DFT results

compound  symmetry  system  theory  remark  result
Cs2AgBiCl6 double perovskite  Fm-3m  holes  HSE06+SOC  -  Seebeck coefficient (1e+18 cm⁻³ doping, 600 K) 613 uV/K; Seebeck coefficient (1e+19 cm⁻³ doping, 600 K) 415 uV/K; Seebeck coefficient (1e+20 cm⁻³ doping, 600 K) 225 uV/K; Seebeck coefficient (1e+21 cm⁻³ doping, 600 K) 58 uV/K
Hg2BeTe3  Cmc21  electrons  HSE06+SOC  -  Seebeck coefficient (1e+18 cm⁻³ doping, 600 K) -287 uV/K; Seebeck coefficient (1e+19 cm⁻³ doping, 600 K) -133 uV/K; Seebeck coefficient (1e+20 cm⁻³ doping, 600 K) -87 uV/K
CdZnO2  P-4m2  holes  r²SCAN+SOC  The undoped crystal's own electrons and holes change the coefficient by 10 μV/K or more up to 10¹⁹ per cm³ at 600 K and up to 10²⁰ at 900 K, and the second set's often at heavier doping and lower temperature too. Those values, of which some even have their sign reversed, hang on the gap, and on giving electrons and holes the same relaxation time. r2SCAN usually makes a gap too narrow. HSE06 gives these bands a gap of 1.44 eV  Seebeck coefficient (1e+18 cm⁻³ doping, 600 K) -156 uV/K; Seebeck coefficient (1e+19 cm⁻³ doping, 600 K) 443 uV/K; Seebeck coefficient (1e+20 cm⁻³ doping, 600 K) 342 uV/K; Seebeck coefficient (1e+21 cm⁻³ doping, 600 K) 174 uV/K
PbTeO3  P41  holes  HSE06+SOC  -  Seebeck coefficient (1e+18 cm⁻³ doping, 600 K) 760 uV/K; Seebeck coefficient (1e+19 cm⁻³ doping, 600 K) 561 uV/K; Seebeck coefficient (1e+20 cm⁻³ doping, 600 K) 364 uV/K; Seebeck coefficient (1e+21 cm⁻³ doping, 600 K) 173 uV/K
wurtz-stannite Cu2HgSiS4  -  electrons  r²SCAN+SOC  The undoped crystal's own electrons and holes change the coefficient by 10 μV/K or more up to 10¹⁸ per cm³ at 900 K, and the second set's often at heavier doping and lower temperature too. Those values hang on the gap, and on giving electrons and holes the same relaxation time. r2SCAN usually makes a gap too narrow. HSE06 gives these bands a gap of 1.64 eV  Seebeck coefficient (1e+18 cm⁻³ doping, 600 K) -397 uV/K; Seebeck coefficient (1e+19 cm⁻³ doping, 600 K) -211 uV/K; Seebeck coefficient (1e+20 cm⁻³ doping, 600 K) -82 uV/K
GeS2  P42/nmc  holes  r²SCAN+SOC  -  Seebeck coefficient (1e+18 cm⁻³ doping, 600 K) 756 uV/K; Seebeck coefficient (1e+19 cm⁻³ doping, 600 K) 557 uV/K; Seebeck coefficient (1e+20 cm⁻³ doping, 600 K) 359 uV/K; Seebeck coefficient (1e+21 cm⁻³ doping, 600 K) 164 uV/K
Cs2SnAs2  Ibam  electrons  HSE06+SOC  -  Seebeck coefficient (1e+18 cm⁻³ doping, 600 K) -700 uV/K; Seebeck coefficient (1e+19 cm⁻³ doping, 600 K) -503 uV/K; Seebeck coefficient (1e+20 cm⁻³ doping, 600 K) -314 uV/K; Seebeck coefficient (1e+21 cm⁻³ doping, 600 K) -137 uV/K
ZnAl2Te3Se  P1  holes  HSE06+SOC  -  Seebeck coefficient (1e+18 cm⁻³ doping, 600 K) 588 uV/K; Seebeck coefficient (1e+19 cm⁻³ doping, 600 K) 393 uV/K; Seebeck coefficient (1e+20 cm⁻³ doping, 600 K) 222 uV/K; Seebeck coefficient (1e+21 cm⁻³ doping, 600 K) 105 uV/K
CaZnO2  Pnma  holes  r²SCAN+SOC  -  Seebeck coefficient (1e+18 cm⁻³ doping, 600 K) 772 uV/K; Seebeck coefficient (1e+19 cm⁻³ doping, 600 K) 574 uV/K; Seebeck coefficient (1e+20 cm⁻³ doping, 600 K) 376 uV/K; Seebeck coefficient (1e+21 cm⁻³ doping, 600 K) 182 uV/K
In3AlF6  Fmmm  electrons  r²SCAN+SOC  -  Seebeck coefficient (1e+18 cm⁻³ doping, 600 K) -649 uV/K; Seebeck coefficient (1e+19 cm⁻³ doping, 600 K) -451 uV/K; Seebeck coefficient (1e+20 cm⁻³ doping, 600 K) -256 uV/K; Seebeck coefficient (1e+21 cm⁻³ doping, 600 K) -83 uV/K
SnGe3Te4  Pmn21  electrons  r²SCAN+SOC  The undoped crystal's own electrons and holes change the coefficient by 10 μV/K or more up to 10¹⁸ per cm³ at 600 K and up to 10¹⁹ at 900 K, and the second set's often at heavier doping and lower temperature too. Those values, of which some even have their sign reversed, hang on the gap, and on giving electrons and holes the same relaxation time. r2SCAN usually makes a gap too narrow. HSE06 gives these bands a gap of 0.64 eV  Seebeck coefficient (1e+18 cm⁻³ doping, 600 K) -258 uV/K; Seebeck coefficient (1e+19 cm⁻³ doping, 600 K) -451 uV/K; Seebeck coefficient (1e+20 cm⁻³ doping, 600 K) -277 uV/K; Seebeck coefficient (1e+21 cm⁻³ doping, 600 K) -132 uV/K
CaPtGe2  Immm  holes  HSE06+SOC  -  Seebeck coefficient (1e+18 cm⁻³ doping, 600 K) -6 uV/K; Seebeck coefficient (1e+19 cm⁻³ doping, 600 K) -6 uV/K; Seebeck coefficient (1e+20 cm⁻³ doping, 600 K) -7 uV/K; Seebeck coefficient (1e+21 cm⁻³ doping, 600 K) -11 uV/K